Calculated properties

r2SCAN meta-GGA run on amorphous-phase Ga2O3, Ga atom (bonded to 4 O; 3.38 Å from the defect) at an O vacancy (charge 0; the missing O was bonded to 3 Ga; nearest metals Ga at 1.5 Å, Ga at 1.6 Å, Ga at 2.1 Å, Ga at 3.2 Å and Ga at 3.4 Å) (remark: not checked against measurements; a learned potential made the glass; with the core hole its sign may differ) finished: initial-state Ga 1s core-level binding energy shift relative to the Ga average in the defect-free film = 0.40 eV, initial-state contribution to the Ga 1s binding energy shift, referenced to the same atom with no defect present = 0.23 eV
r2SCAN meta-GGA run on a-InGaO (In:Ga = 1:5), Ga atom (bonded to 4 O; 3.92 Å from the defect) at an O vacancy holding one H (charge -1; as H on metal; the missing O was bonded to 3 Ga; nearest metals Ga at 1.7 Å, Ga at 1.8 Å, Ga at 2.2 Å, In at 3.2 Å and Ga at 3.4 Å) (remark: not checked against measurements; a learned potential made the glass; metals trap two of the electrons, and in HSE06 such forms are almost never as stable as charge +1; without the cell's charged background, about 0.2 eV higher per unit of positive charge; with the core hole its sign may differ) finished: initial-state Ga 1s core-level binding energy shift relative to the Ga average in the defect-free film = 0.11 eV, initial-state contribution to the Ga 1s binding energy shift, referenced to the same atom with no defect present = 0.05 eV
r2SCAN meta-GGA run on amorphous Ga-Zn oxide (Ga:Zn = 5:1), Ga atom (bonded to 5 O; 3.38 Å from the defect) at an O vacancy (charge +2; the missing O was bonded to 2 Ga and 1 Zn; nearest metals Ga at 1.6 Å, Ga at 2.4 Å, Zn at 2.8 Å, Ga at 3.4 Å and Ga at 3.6 Å) (remark: not checked against measurements; a learned potential made the glass; without the cell's charged background, about 0.2 eV higher per unit of positive charge; with the core hole its sign may differ) finished: initial-state Ga 1s core-level binding energy shift relative to the Ga average in the defect-free film = 0.08 eV, initial-state contribution to the Ga 1s binding energy shift, referenced to the same atom with no defect present = 0.23 eV
r2SCAN meta-GGA run on a-InGaO (In:Ga = 2:1), Ga atom (bonded to 4 O; to 5 O without the defect; 3.04 Å from the defect) at interstitial H (charge +1; as a hydroxyl; nearest metals In at 2.3 Å, In at 2.6 Å, In at 2.7 Å, In at 2.7 Å and Ga at 3.0 Å) (remark: not checked against measurements; a learned potential made the glass; without the cell's charged background, about 0.2 eV higher per unit of positive charge; with the core hole its sign may differ) finished: initial-state Ga 1s core-level binding energy shift relative to the Ga average in the defect-free film = 0.19 eV, initial-state contribution to the Ga 1s binding energy shift, referenced to the same atom with no defect present = 0.01 eV
r2SCAN meta-GGA run on non-crystalline In–Ga–Zn oxide with [In]:[Ga]:[Zn] = 2:3:1, Ga atom (neighbours O at 1.81, 1.81, 1.84 and 1.86 Å; nearest metal Ga at 3.16 Å), defect-free, quenched sample 6 (remark: not checked against measurements; a learned potential made the glass) finished: initial-state Ga 1s core-level binding energy shift relative to the Ga average in the defect-free film = 0.08 eV
r2SCAN meta-GGA run on non-crystalline In–Ga–Zn oxide with [In]:[Ga]:[Zn] = 2:1:3, Ga atom (bonded to 5 O; 3.15 Å from the defect) at an O vacancy with two H 3.6 and 3.9 Å away (charge +2; as one H on metal and a hydroxyl; the missing O was bonded to 1 In and 3 Zn; the metals nearest to the vacant site are Zn at 1.7 Å, Zn at 2.2 Å, Zn at 2.2 Å, In at 2.5 Å and Zn at 3.0 Å) (remark: not checked against measurements; a learned potential made the glass; without the cell's charged background, about 0.2 eV higher per unit of positive charge; with the core hole its sign may differ) finished: initial-state Ga 1s core-level binding energy shift relative to the Ga average in the defect-free film = -0.17 eV, initial-state contribution to the Ga 1s binding energy shift, referenced to the same atom with no defect present = 0.07 eV
r2SCAN meta-GGA run on amorphous In-Ga-Zn oxide (In:Ga:Zn = 3:2:1), Ga atom (bonded to 4 O; 3.44 Å from the defect) at an O vacancy holding one H (charge +1; as H on metal; the missing O was bonded to 2 In and 2 Ga; nearest metals Ga at 1.8 Å, Ga at 2.1 Å, In at 2.5 Å, In at 2.6 Å and In at 3.6 Å) (remark: not checked against measurements; a learned potential made the glass; without the cell's charged background, about 0.2 eV higher per unit of positive charge; with the core hole its sign may differ) finished: initial-state Ga 1s core-level binding energy shift relative to the Ga average in the defect-free film = 0.29 eV, initial-state contribution to the Ga 1s binding energy shift, referenced to the same atom with no defect present = 0.06 eV
r2SCAN meta-GGA run on amorphous In-Ga-Zn oxide (In:Ga:Zn = 1:3:2), Ga atom (with a share of the trapped electrons; neighbours O at 1.88, 1.90 and 2.03 Å; nearest metal Zn at 2.47 Å; 1.57 Å from the defect) at an O vacancy with one H 3.9 Å away (charge -1; as H on metal; the missing O was bonded to 1 Ga and 3 Zn; the metals nearest to the vacant site are Ga at 1.6 Å, Zn at 1.6 Å, Ga at 2.0 Å, Ga at 3.2 Å and Ga at 3.3 Å) (remark: not checked against measurements; a learned potential made the glass; it may ionize in a larger cell; metals trap two of the electrons, and in HSE06 such forms are almost never as stable as charge +1; without the cell's charged background, about 0.2 eV higher per unit of positive charge; with the core hole its sign may differ) finished: initial-state Ga 1s core-level binding energy shift relative to the Ga average in the defect-free film = -0.34 eV, initial-state contribution to the Ga 1s binding energy shift, referenced to the same atom with no defect present = -0.22 eV
r2SCAN meta-GGA run on InGaZnO4 quenched into the amorphous state at 3 K ps⁻¹, Ga atom (bonded to 5 O; to 6 O without the defect; 2.33 Å from the defect) at an O vacancy with one H 2.1 Å away (charge -1; as H on metal; the missing O was bonded to 2 In, 1 Ga and 1 Zn; the metals nearest to the vacant site are In at 1.3 Å, In at 2.1 Å, Ga at 2.3 Å, Zn at 2.7 Å and Ga at 3.4 Å) (remark: not checked against measurements; a learned potential made the glass; metals trap two of the electrons, and in HSE06 such forms are almost never as stable as charge +1; without the cell's charged background, about 0.2 eV higher per unit of positive charge; with the core hole its sign may differ) finished: initial-state Ga 1s core-level binding energy shift relative to the Ga average in the defect-free film = 0.51 eV, initial-state contribution to the Ga 1s binding energy shift, referenced to the same atom with no defect present = 0.41 eV
r2SCAN meta-GGA run on a-GaZnO (Ga:Zn = 2:1), Ga atom (bonded to 4 O; 2.94 Å from the defect) at interstitial H (charge -1; as a hydroxyl; nearest metals Zn at 2.3 Å, Ga at 2.4 Å, Zn at 2.9 Å, Ga at 2.9 Å and Ga at 3.1 Å) (remark: not checked against measurements; a learned potential made the glass; metals trap two of the electrons; includes a lasting rearrangement of the glass; without the cell's charged background, about 0.2 eV higher per unit of positive charge; with the core hole its sign may differ) finished: initial-state Ga 1s core-level binding energy shift relative to the Ga average in the defect-free film = 0.12 eV, initial-state contribution to the Ga 1s binding energy shift, referenced to the same atom with no defect present = -0.07 eV
r2SCAN meta-GGA run on amorphous In-Ga oxide (In:Ga = 3:1), Ga atom (bonded to 4 O; 3.95 Å from the defect) at interstitial H (charge +1; as a hydroxyl; nearest metals Ga at 2.4 Å, In at 2.6 Å, In at 2.7 Å, In at 3.4 Å and In at 3.6 Å) (remark: not checked against measurements; a learned potential made the glass; without the cell's charged background, about 0.2 eV higher per unit of positive charge; with the core hole its sign may differ) finished: initial-state Ga 1s core-level binding energy shift relative to the Ga average in the defect-free film = 0.30 eV, initial-state contribution to the Ga 1s binding energy shift, referenced to the same atom with no defect present = 0.10 eV
r2SCAN meta-GGA run on a-InGaO (In:Ga = 1:1), Ga atom (with a share of the trapped electrons; neighbours O at 1.90, 1.93 and 1.93 Å; nearest metal Ga at 2.66 Å; 1.64 Å from the defect) at an O vacancy (charge 0; the missing O was bonded to 3 Ga; nearest metals Ga at 1.5 Å, Ga at 1.6 Å, Ga at 2.4 Å, In at 3.4 Å and Ga at 3.4 Å) (remark: not checked against measurements; a learned potential made the glass; with the core hole its sign may differ) finished: initial-state Ga 1s core-level binding energy shift relative to the Ga average in the defect-free film = 0.13 eV, initial-state contribution to the Ga 1s binding energy shift, referenced to the same atom with no defect present = 0.06 eV
r2SCAN meta-GGA run on a-GaZnO (Ga:Zn = 1:1), Ga atom (bonded to 5 O; 2.54 Å from the defect) at interstitial H (charge -1; as H on metal; nearest metals Ga at 1.6 Å, Ga at 2.5 Å, Zn at 2.7 Å, Ga at 2.8 Å and Zn at 3.0 Å) (remark: not checked against measurements; a learned potential made the glass; usually not the lowest form at this charge; includes a lasting rearrangement of the glass; without the cell's charged background, about 0.2 eV higher per unit of positive charge; with the core hole its sign may differ) finished: initial-state Ga 1s core-level binding energy shift relative to the Ga average in the defect-free film = -0.63 eV, initial-state contribution to the Ga 1s binding energy shift, referenced to the same atom with no defect present = -0.20 eV
r2SCAN meta-GGA run on a-InGaO (In:Ga = 1:2), Ga atom (bonded to 5 O; 3.00 Å from the defect) at interstitial H (charge -1; as H on metal; nearest metals Ga at 1.8 Å, In at 2.0 Å, In at 2.1 Å, Ga at 3.0 Å and Ga at 3.6 Å) (remark: not checked against measurements; a learned potential made the glass; usually not the lowest form at this charge; without the cell's charged background, about 0.2 eV higher per unit of positive charge; with the core hole its sign may differ) finished: initial-state Ga 1s core-level binding energy shift relative to the Ga average in the defect-free film = -0.48 eV, initial-state contribution to the Ga 1s binding energy shift, referenced to the same atom with no defect present = -0.11 eV
r2SCAN meta-GGA run on amorphous In-Ga-Zn oxide (In:Ga:Zn = 5:1:6), Ga atom (bonded to 4 O; 3.14 Å from the defect) at interstitial H (charge -1; as H on metal; nearest metals In at 1.8 Å, Ga at 2.2 Å, Zn at 2.6 Å, Zn at 2.7 Å and Ga at 2.9 Å) (remark: not checked against measurements; a learned potential made the glass; usually not the lowest form at this charge; without the cell's charged background, about 0.2 eV higher per unit of positive charge; with the core hole its sign may differ) finished: initial-state Ga 1s core-level binding energy shift relative to the Ga average in the defect-free film = 0.43 eV, initial-state contribution to the Ga 1s binding energy shift, referenced to the same atom with no defect present = 0.04 eV
r2SCAN meta-GGA run on amorphous Ga-Zn oxide (Ga:Zn = 1:2), Ga atom (bonded to 4 O; 3.73 Å from the defect) at an O vacancy holding one H (charge +1; as H on metal; the missing O was bonded to 1 Ga and 3 Zn; nearest metals Zn at 1.8 Å, Zn at 1.9 Å, Zn at 2.8 Å, Ga at 3.0 Å and Zn at 3.2 Å) (remark: not checked against measurements; a learned potential made the glass; includes a lasting rearrangement of the glass; without the cell's charged background, about 0.2 eV higher per unit of positive charge; with the core hole its sign may differ) finished: initial-state Ga 1s core-level binding energy shift relative to the Ga average in the defect-free film = -0.30 eV, initial-state contribution to the Ga 1s binding energy shift, referenced to the same atom with no defect present = 0.01 eV
r2SCAN meta-GGA run on non-crystalline In–Ga–Zn oxide with [In]:[Ga]:[Zn] = 1:4:1, Ga atom (bonded to 5 O; 3.84 Å from the defect) at interstitial H (charge -1; as H on metal; nearest metals Ga at 1.6 Å, Ga at 1.6 Å, Ga at 2.5 Å, Ga at 3.1 Å and Ga at 3.3 Å) (remark: not checked against measurements; a learned potential made the glass; usually not the lowest form at this charge; includes a lasting rearrangement of the glass; without the cell's charged background, about 0.2 eV higher per unit of positive charge; with the core hole its sign may differ) finished: initial-state Ga 1s core-level binding energy shift relative to the Ga average in the defect-free film = 0.00 eV, initial-state contribution to the Ga 1s binding energy shift, referenced to the same atom with no defect present = 0.03 eV
r2SCAN meta-GGA run on amorphous In-Ga-Zn oxide (In:Ga:Zn = 1:3:6), Ga atom (bonded to 4 O; 2.96 Å from the defect) at an O vacancy (charge +2; the missing O was bonded to 1 Ga and 2 Zn; nearest metals Zn at 2.3 Å, Zn at 2.4 Å, Zn at 2.9 Å, Ga at 3.0 Å and Ga at 3.1 Å) (remark: not checked against measurements; a learned potential made the glass; includes a lasting rearrangement of the glass; without the cell's charged background, about 0.2 eV higher per unit of positive charge; with the core hole its sign may differ) finished: initial-state Ga 1s core-level binding energy shift relative to the Ga average in the defect-free film = 0.18 eV, initial-state contribution to the Ga 1s binding energy shift, referenced to the same atom with no defect present = 0.48 eV
r2SCAN meta-GGA run on non-crystalline In–Ga–Zn oxide with [In]:[Ga]:[Zn] = 5:1:3, Ga atom (bonded to 4 O; 2.96 Å from the defect) at an O vacancy (charge +2; the missing O was bonded to 2 In and 1 Ga; nearest metals In at 1.4 Å, In at 2.5 Å, Zn at 2.9 Å, Ga at 3.0 Å and Zn at 3.3 Å) (remark: not checked against measurements; a learned potential made the glass; includes a lasting rearrangement of the glass; without the cell's charged background, about 0.2 eV higher per unit of positive charge; with the core hole its sign may differ) finished: initial-state Ga 1s core-level binding energy shift relative to the Ga average in the defect-free film = 0.18 eV, initial-state contribution to the Ga 1s binding energy shift, referenced to the same atom with no defect present = 0.03 eV
r2SCAN meta-GGA run on non-crystalline In–Ga–Zn oxide with [In]:[Ga]:[Zn] = 3:1:1, Ga atom (bonded to 5 O; to 6 O without the defect; 2.26 Å from the defect) at an O vacancy (charge 0; the missing O was bonded to 1 In and 2 Ga; nearest metals In at 1.4 Å, Ga at 1.8 Å, Ga at 2.3 Å, In at 3.5 Å and In at 3.5 Å) (remark: not checked against measurements; a learned potential made the glass; it may ionize in a larger cell; with the core hole its sign may differ) finished: initial-state Ga 1s core-level binding energy shift relative to the Ga average in the defect-free film = 0.01 eV, initial-state contribution to the Ga 1s binding energy shift, referenced to the same atom with no defect present = 0.33 eV
r2SCAN meta-GGA run on non-crystalline In–Ga–Zn oxide with [In]:[Ga]:[Zn] = 4:2:3, Ga atom (bonded to 4 O; 3.80 Å from the defect) at an O vacancy holding one H (charge -1; as H on metal; the missing O was bonded to 1 In, 1 Ga and 2 Zn; nearest metals Ga at 1.7 Å, Zn at 1.9 Å, Zn at 1.9 Å, In at 2.6 Å and Ga at 3.2 Å) (remark: not checked against measurements; a learned potential made the glass; metals trap two of the electrons, and in HSE06 such forms are almost never as stable as charge +1; without the cell's charged background, about 0.2 eV higher per unit of positive charge; with the core hole its sign may differ) finished: initial-state Ga 1s core-level binding energy shift relative to the Ga average in the defect-free film = -0.20 eV, initial-state contribution to the Ga 1s binding energy shift, referenced to the same atom with no defect present = 0.16 eV
r2SCAN meta-GGA run on non-crystalline In–Ga–Zn oxide with [In]:[Ga]:[Zn] = 1:2:1, Ga atom (with a share of the trapped electrons; neighbours O at 1.85, 1.88 and 1.89 Å; nearest metal Ga at 2.47 Å; 1.59 Å from the defect) at an O vacancy (charge 0; the missing O was bonded to 1 In and 2 Ga; nearest metals Ga at 1.6 Å, Ga at 1.6 Å, In at 2.9 Å, Ga at 3.1 Å and Zn at 3.1 Å) (remark: not checked against measurements; a learned potential made the glass; with the core hole its sign may differ) finished: initial-state Ga 1s core-level binding energy shift relative to the Ga average in the defect-free film = -0.24 eV, initial-state contribution to the Ga 1s binding energy shift, referenced to the same atom with no defect present = 0.06 eV
r2SCAN meta-GGA run on amorphous In-Ga-Zn oxide (In:Ga:Zn = 1:1:2), Ga atom (bonded to 4 O; 3.59 Å from the defect) (the higher in shift of 2 such) at an O vacancy holding two H (charge 0; as two H on metals; the missing O was bonded to 1 In, 1 Ga and 2 Zn; nearest metals In at 2.1 Å, Zn at 2.1 Å, Zn at 2.1 Å, Ga at 2.5 Å and Zn at 3.4 Å) (remark: not checked against measurements; a learned potential made the glass; with the core hole its sign may differ) finished: initial-state Ga 1s core-level binding energy shift relative to the Ga average in the defect-free film = 0.20 eV, initial-state contribution to the Ga 1s binding energy shift, referenced to the same atom with no defect present = 0.01 eV